| crystal | space group | system | functional | remark | result |
|---|---|---|---|---|---|
| polar orthorhombic (Pca21) HfO2 with Al on 6.25% of the cation sites and Ta on 6.25% of the cation sites | - | stress-free, one quasi-random Hf28Al2Ta2O64 cell, uniform polarization reversal with oxygen crossing the cation planes, through Pbcm | PBEsol | not checked against measurements | switching barrier Eb 157.5 meV per formula unit; energy of the switched state relative to the initial state, with the dopant sites unchanged 2.6 meV per formula unit; Ps = ΔP/2 along the c axis 73.5 μC cm⁻² |
| monoclinic β polymorph of Ga2O3 (C2/m) with Ga-site Ge doping (site fraction 4.17%, dopant density 1.6×10²¹/cm³) | - | periodic array of neutral dopants, site beside 4 O, at the undoped r2SCAN lattice, site symmetry m, no spin-orbit coupling | LAK on r2SCAN geometries | not checked against measurements; another form is close in energy, and other methods may prefer it | Fermi level relative to the conduction band minimum in the rigid-band model of the undoped host with the same number of electrons 1.339 eV; D(EF) for rigid bands of the pure host at matched electron density 2.3e+21 per eV per cm³ |
| non-crystalline In–Ga–Zn oxide with [In]:[Ga]:[Zn] = 4:1:1 | - | O atom (bonded to 2 In and 2 Zn; 3.96 Å from the defect) at interstitial H (charge +1; as a hydroxyl; nearest metals Zn at 2.5 Å, In at 2.6 Å, Ga at 2.6 Å, In at 2.7 Å and In at 3.0 Å) | HSE06 on r2SCAN geometries | such values missed their lab check; a learned potential made the glass | ¹⁷O quadrupolar coupling constant C_Q -2.44 MHz |
| amorphous InGaZnO4 quenched at 270 K/ps | - | O atom (neighbours Ga at 1.90 Å (which has 4 O), Ga at 1.95 Å (4 O), Zn at 2.09 Å (4 O), In at 2.27 Å (2 O); 2.98 Å from the defect) at an O vacancy holding one H (charge -1; as H on metal; the missing O was bonded to 2 In and 2 Zn; nearest metals Zn at 1.7 Å, Zn at 1.9 Å, In at 2.7 Å, In at 2.7 Å and Ga at 3.2 Å) | r2SCAN | such values missed their lab check; a learned potential made the glass; metals trap two of the electrons, and in HSE06 such forms are almost never as stable as charge +1; includes a lasting rearrangement of the glass | ¹⁷O quadrupolar coupling constant C_Q 2.79 MHz; EFG tensor asymmetry 0.36 |
| gaseous CrCl4⁺ | - | doublet, cation of: chromium tetrachloride | ωB97X-D3(BJ) | - | centre-to-ligand Cr–Cl distance 2.022 angstrom; Cl-Cr-Cl bond angle (min.) 108 °; θ_max(Cl–Cr–Cl) 110 ° |
| gaseous bis(cyclopentadienyl)dimethylzirconium (ZrCp2Me2) | - | C atom (bonded to 3 H and Zr; one of 2 alike), isolated molecule | RPBE ΔSCF on r2SCAN+rVV10 geometries | its lab check passed, but lacked some of these elements | C 1s binding energy (referenced to the vacuum level, calibrated to one measured line) 288.37 eV; EB(C 1s) − EB(C 1s of C bonded to 4 H in gas-phase CH4) -2.47 eV |
| O-vacancy defect in amorphous In2O3 | - | 180-atom sample no. 7 | DD-PBE0 + transition-state theory with r2SCAN prefactors | a learned potential made the glass; not checked against measurements; corrected for the glass's own relaxation | log10 of the defect diffusion coefficient in cm²/s for charge state +2 at 100 °C -22.1; log10 of the defect diffusion coefficient in cm²/s for charge state +2 at 200 °C -17.4; log10 of the defect diffusion coefficient in cm²/s for charge state +2 at 300 °C -14.3; log10 of the defect diffusion coefficient in cm²/s for charge state +2 at 400 °C -12.1 |
| CF4* on Cu(111) | - | - | rev-vdW-DF2 | - | r_max(F–C), adsorbate-internal bonds 1.34 angstrom |
| hydroxylated monoclinic ZrO2(-111), with 4.5 bridging OH per nm² | - | reaction Hf(NMe2)4 → Hf(NMe2)3* + NMe2* (Hf(NMe2)4 = tetrakis(dimethylamido)hafnium), 1.33 nm² cell | optB88-vdW//r2SCAN+rVV10 | not checked against measurements | E(adsorbed products) − E(separated reactants) -2.40 eV |
| a free-standing (111) film of 5 cation layers cut from cubic (fluorite, Fm-3m) CeO2 | - | with 1 H2O taken up on each face per 51 Å² cell | r2SCAN+rVV10 | the same calculation in HSE06 missed its lab check; sensitive to the arrangement of H; the k-mesh can miss a band edge | average bulk-referenced IP of the two surfaces 6.72 eV |
| aqueous-phase scission of the silicon–oxygen bond in SiF3-OSiH3 (a molecular model for SiO2) by H2SO4 | - | 3 further explicit waters, etchant at 1 mol/L, its parts already together, associative path | r2SCAN-D4/SMD//B3LYP-D4 | this method missed its lab check; in ωB97M-V/SMD it lies below a neighboring minimum, so is no barrier from that side | ΔG of TS1 for Si-O bond formation at 25 °C with respect to the separate reactants 40.7 kJ/mol; Gibbs free energy change from the isolated reactants to the second transition state (hydrogen transfer) at 25 °C 53.7 kJ/mol |
| aqueous cleavage of the Hf-O bond of Hf(OH)3-OAl(OH)2(H2O) (a cluster model of doped or mixed HfO2) by HF | - | 3 further explicit waters, etchant at 1 mol/L, a path on which the metal first binds the new group | ωB97M-V/C-PCM//B3LYP-D4 | this method missed its lab check; the change with temperature is unreliable; the metal has fewer neighbors than in many solids, so may react far more easily than its film; the metal may hold too few waters; ωB97M-V's barriers on metals are below measured ones; forms with a further bridge, which can be much lower, were left out | log10 of the pseudo-first-order Eyring rate constant per bond in s⁻¹ at 80 °C and 1 mol/L etchant 3.6 |
| ZnEt2 adsorbed on a free monolayer of MoS2, with one top S in 16 missing | - | coverage 0.72 per nm², intact | RPBE-D3//r2SCAN+rVV10 | not checked against measurements | adsorbate binding energy Eb (more negative = stronger binding) -0.70 eV |
| beta-Si3N4 | P63/m | interstitial Mg, charge +2, no free-carrier scattering, 1e20 defects/cm³ | PBEsol (partly with r2SCAN force constants) + T-matrix and Boltzmann transport | the same calculation in r2SCAN missed its lab check on dopants that give free carriers; the defect's scattering is probably a little low; this method makes the pure crystal's conductivity far too high; rough, as an atom is too loosely held to be harmonic | κ_lat perpendicular to c at 300 K 83.2 W m-1 K-1; lattice thermal conductivity along the c axis at 300 K 184 W m-1 K-1 |
| non-crystalline In–Ga–Zn oxide with [In]:[Ga]:[Zn] = 1:1:2 | - | O atom (bonded to 2 In and 2 Zn; 3.15 Å from the defect) at an O vacancy holding one H (charge -1; as H on metal; the missing O was bonded to 2 In and 2 Zn; nearest metals Zn at 1.6 Å, In at 1.9 Å, Zn at 2.3 Å, In at 2.8 Å and Zn at 3.5 Å) | LAK on r2SCAN geometries | such values missed their lab check; a learned potential made the glass; metals trap two of the electrons, and in HSE06 such forms are almost never as stable as charge +1 | ¹⁷O quadrupolar coupling constant C_Q 1.44 MHz |
| the gas-phase reaction Sc(acac)3 → Sc(CH3C(O)CHC(CH2)O)(acac) + Hacac | - | Hacac: acetylacetone (enol), acac: acetylacetonate | optB88-vdW//PBE0-D3(BJ) | not checked against measurements | 298 K enthalpy of reaction 270.5 kJ/mol |
| non-crystalline In–Ga–Zn oxide with [In]:[Ga]:[Zn] = 5:1:6 | - | Zn atom (bonded to 4 O; 2.90 Å from the defect) at an O vacancy (charge 0; the missing O was bonded to 1 In, 1 Ga and 2 Zn; nearest metals Ga at 1.5 Å, In at 2.0 Å, Zn at 2.1 Å, Zn at 2.8 Å and Zn at 2.9 Å) | r2SCAN | such values missed their lab check; a learned potential made the glass | C_Q(⁶⁷Zn) 37.8 MHz; EFG tensor asymmetry 0.74 |
| gas-phase dissociative electron attachment e⁻ + InH(NMe2) → InH + NMe2⁻ | - | - | PBE0-D3(BJ)//ωB97X-D3(BJ) | not checked against measurements | thermodynamic threshold energy at 0 K 0.65 eV |
| O-deficient, Co-doped monoclinic HfO2 (P21/c), 3.12% of cation sites holding Co and 1.56% of O sites empty for charge neutrality | - | stress-free, one quasi-random Hf31CoO63 cell | HSE06 | not checked against measurements | theoretical electronic band gap (counting any defect levels) 4.68 eV |
| initial complex of IrCl(CO)3 with Al(CH3)3 on the gas-phase ligand-exchange pathway to Ir(CH3)(CO)3 + Al(CH3)2Cl | - | singlet | PW6B95-D3(BJ)//ωB97X-D3(BJ) | not checked against measurements | enthalpy minus the summed enthalpies of the isolated reactants, all at 298 K -56.0 kJ/mol |
| surface reaction CH3CH_ads → CH3C_ads + H_ads on single-crystal Ir(211) | - | - | rev-vdW-DF2 | this method missed its lab check | activation barrier relative to the adsorbed reactant 0.35 eV |
| SrNb4O6 | P4/mmm | r2SCAN structure | HSE06 | - | product of bulk resistivity and electron mean free path for current along a, with constant mean free path 19.3 ×10⁻¹⁶ Ω m²; (ρ₀λ)_c, constant mean free path 1050 ×10⁻¹⁶ Ω m²; ρ0λ from the directionally averaged conductivity in the constant-mean-free-path approximation 28.6 ×10⁻¹⁶ Ω m² |
| monoclinic (P21/c) HfO2 with Gd on 12.5% of the cation sites and compensating vacancies on 3.12% of the O sites | - | stress-free, one quasi-random Hf28Gd4O62 cell | r2SCAN | not checked against measurements | energy relative to the polar orthorhombic Pca2_1 phase -31.7 meV per formula unit |
| the Σ3 (774)/(558)[1-10] asymmetric tilt grain boundary in bcc Nb | - | - | RPBE | the same calculation in r2SCAN missed its lab check; may depend on the cell's size | grain-boundary energy, γGB 1.188 J m⁻² |